DFT results

Al$_3$CoRhRu (P4mm), Al-site Zn (next to 4 Rh and 4 Ru), substituted fraction x = 1/12 by HSE06 → mean density of states in a window of roughly ±0.4 eV centred on E$_F$ 0.247 states/eV per atom
Pt$_6$VZr (P4/mmm), neutral Pt vacancy (next to 8 Pt and 4 Zr), supercell size: 32 atoms, reference: pure elements by PBEsol → E$_f$ 1.93 eV
In$_3$Pt$_2$Y$_2$ (C2/m), (001) face, 13.6 Å thin film by r²SCAN+SOC → workfunction 4.06 eV
Ga$_4$As$_3$N (Pm$\bar{3}$m) by BLYP → mean density of states in a window of roughly ±0.4 eV centred on E$_F$ 0.518 states/eV per atom